Calculated properties

## atomic F adsorbed on Ru(0001), with a quarter layer of O in hcp hollows (2×2), areal density of adsorbates: 0.99 nm⁻²
RPBE results
shortest F-Ru bond length between adsorbate and surface: 1.95 Å

## Rh3Se8 (R-3, #148), cell and coordinates from the r²SCAN meta-GGA
r2SCAN + spin-orbit coupling + Boltzmann transport with a constant mean free path results
remark: the same calculation in r2SCAN missed its lab check; so anisotropic that a polycrystal's value can lie far from the mean
apparent carrier concentration from the magnitude of the mean Hall coefficient at 295 K: 0.391 ×10²² cm⁻³
Hall mobility at 295 K normalized to a 1 nm mean free path: 4.37 cm²/Vs

## Al (Fm-3m, #225), pair of substitutional silicon (replacing aluminum) and interstitial nitrogen atoms, 108-atom host supercell
r²SCAN results
remark: not checked against measurements; only an order of magnitude, with no vibrational entropy
equilibrium log₁₀[c_pair/(c1 c2)] in dilute solution at 100 °C (c1 and c2 for unpaired atoms, all concentrations per host atom): 2.0
equilibrium log₁₀[c_pair/(c1 c2)] in dilute solution at 400 °C (c1 and c2 for unpaired atoms, all concentrations per host atom): 1.6

## amorphous HfO2 surface with an OH density of 6.7 nm⁻², reaction O-H* + HfCp2Me2 → O-Hf(C5H5)Me2* + CpH (HfCp2Me2 = bis(cyclopentadienyl)dimethylhafnium) at a full inhibitor layer of acetic acid (bound by AcOH + OH* → C2H3O2* + H2O; 6.7 per nm²), less one molecule per cell,, 1.19 nm² supercell, gas pressure 10 Pa
transition-state theory on ωB97M-V//r2SCAN+rVV10 results
remark: not checked against measurements; a surface atom is drawn up, over an unknown barrier; from a constrained structure, not a true saddle; one patch of a glass that a learned potential made; with estimated vibrations
log k (base 10, k in s⁻¹) for the surface reaction from the adsorbed state at 250 °C: -13.1

## gas-phase reaction Si(NMe2) → Si + NMe2
r2SCAN-D4//PBE0-D3(BJ) results
remark: not checked against measurements
BDE_298: 372.3 kJ/mol

## Ti-doped tetragonal ZrO2 (P42/nmc) with 6.25% of the cation sites substituted, σ = 0, single SQS configuration, Zr30Ti2O64
HSE06 results
remark: the same calculation in r2SCAN+rVV10 missed its lab check; the cell is held, and may deform if free
average low-frequency dielectric constant at constant strain: 52.4
lowest eigenvalue of the clamped static dielectric tensor: 19.0
intermediate principal low-frequency dielectric constant at constant strain, ionic plus electronic: 65.4
largest principal static dielectric constant at fixed strain: 72.9

## unsupported (01-12) slab of corundum-type α-Al2O3 (space group R-3c) containing 8 cation layers, indexed with a = 4.8 Å, b = 4.8 Å, c = 13.0 Å, 1 × (O → NH) per 24 Å² on each surface
one-shot HSE06 on r2SCAN+rVV10 orbitals and geometries results
remark: this method missed its lab check; sensitive to the arrangement of H; the k-mesh can miss a band edge
ionization energy from the bulk VBM averaged over both surfaces: 7.76 eV

## amorphous Si3N4, surface groups: 4.3 NH2/nm² + 4.3 NH/nm², tetrakis(dimethylamido)hafnium adsorbed on a full inhibitor layer of acetylacetone (enol) (bound by Hacac + NH2* → C5H7O2* + NH3; 3.4 per nm²), less one molecule per cell,, slab cell with a surface area of 1.16 nm²
optB88-vdW//r2SCAN+rVV10 results
remark: not checked against measurements; one patch of a glass that a learned potential made; the slab has a lower form
molecular adsorption energy (negative if bound): -1.22 eV

## hydroxylated wurtzite ZnO(0001), with 5.6 bridging OH per nm², reaction BuSH → SBu* + H* (by S-H scission; BuSH = butanethiol), 1.08 nm² cell, gas at 10 Pa
transition-state theory on rev-vdW-DF2//r2SCAN+rVV10 results
remark: this method missed its lab check on sticking probabilities; includes a rearrangement of the surface; no saddle was found; other bonds change too; the polar slab has an unscreened field; the product can fall back, so it assumes a further step that takes 1 s
log10(r_net / s⁻¹) per site at 150 °C, competing reactions neglected: 4.4
log10(r_net / s⁻¹) per site at 250 °C, competing reactions neglected: 2.0
log10(r_net / s⁻¹) per site at 350 °C, competing reactions neglected: -0.6
log10(r_net / s⁻¹) per site at 450 °C, competing reactions neglected: -2.4

## sixth intermediate in the aqueous cleavage of the Si-N bond of Si(NH2)3-NHSi(CH3)3 (a cluster model of SiCN) by water (helped by H3PO4), 3 further explicit waters, etchant at 1 mol/L, associative path; at this point: adduct
ωB97M-V/SMD//B3LYP-D4 results
Wiberg index of the scissile Si–N bond to the leaving group: 0.50
IAO net charge q(Si) of the central atom: 1.73 e
leaving-nitrogen IAO charge: -0.93 e

## Ga-N bond breaking by HF(aq) plus H3O⁺(aq) in GaN modeled as a Ga(OH)2(H2O)-NHGa(OH)2(H2O) cluster, extra explicit H2O: 3, etchant: 1 mol/L, preassociated, pathway: metal binds incoming ligand first
PBE0-D3(BJ)/SMD//B3LYP-D4 results
remark: this method missed its lab check; includes the metal's uptake of water; the metal may hold too few waters; forms with a further bridge, which can be much lower, were left out
Gibbs free energy of association of the separated reactants into the reactant complex at 25 °C: -42.7 kJ/mol
G_rel of the 1st TS (forming Ga–F bond, 25 °C, zero at separated reactants): -13.1 kJ/mol
G_rel of the intermediate after coordination of a new non-water ligand to the metal and before bond cleavage (25 °C, reference: separated reactants): -58.5 kJ/mol
Gibbs free energy change ΔG on going from the separated reactants to the second TS (Ga–N scission) at 25 °C: 14.9 kJ/mol
G_rel of the product complex (25 °C, reference: infinitely separated reactants): -76.5 kJ/mol

## bare Si(001)-2×1 in a supercell containing four dimers, reaction AsH3(g) → AsH2* + H* (dissociative adsorption) at the two atoms of one dimer (bare Si and bare Si), lateral cell area of 1.18 nm²
r2SCAN+rVV10 results
zero-point energy correction to the activation energy from the adsorbed state: -0.08 eV
zero-point energy correction to the transition-state energy relative to the separated reactants: -0.01 eV
zero-point correction to E_ads before reaction: 0.07 eV
ΔZPE of reaction (separated reactants → product): 0.07 eV

## Au self-diffusion along the Σ7 (321)[-111] symmetric tilt grain boundary in fcc Au
PBEsol results
remark: the same calculation in r2SCAN missed its lab check; may depend on the cell's width
diffusion barrier of the Au self-interstitial along [1-45]: 0.55 eV

## Al/Sc-terminated Al3Sc(111) with adsorbed CH2N
rev-vdW-DF2 results
net charge of the adsorbed species by Bader analysis: -1.50 e
adsorbate-induced work function change, one adsorbate per 1.16 nm²: -0.12 eV
upper end of the adsorbate's harmonic vibrational spectrum: 3073 cm-1

## gas-phase ion-pair formation e⁻ + GeH3(NHMe) → GeH2(NHMe)⁺ + H⁻ + e⁻
CCSD(T)//ωB97X-D3(BJ) results
remark: not checked against measurements
thermochemical threshold at 0 K: 9.26 eV

## InGaZnO4 in a low-density amorphous state at 4.75 g/cm³, O atom (bonded to 1 In and 2 Zn; 2.85 Å from the defect) at an O vacancy holding two H (charge 0; as two H on metals; the missing O was bonded to 1 Ga and 2 Zn; nearest metals Ga at 1.8 Å, Zn at 2.0 Å, Zn at 2.8 Å, In at 2.9 Å and Ga at 3.7 Å)
r²SCAN results
remark: not checked against measurements; a learned potential made the glass; with the core hole its sign may differ
initial-state O 1s core-level binding energy shift relative to the O average in the defect-free film: -0.41 eV
ΔEB(O 1s, initial state) with respect to the same site in the defect-free cell: 0.13 eV